DFT results

Crystal	System	Theory	Remark	Isotropic component of the boron-11 hyperfine interaction [MHz]	Axial part b of the boron-11 hyperfine tensor (where A∥ = a + 2b) [MHz]
hexagonal boron nitride	Vac_N-C_B, at the measured lattice, charge +1, spin 1/2, about C2v symmetry, nucleus: B with 3 N at 1.42 to 1.48 Å, 2.42 Å from the atom with the most spin, mean of 2 alike	HSE	in a test radical the isotropic part was over 25% off the all-electron value	26.0	3.09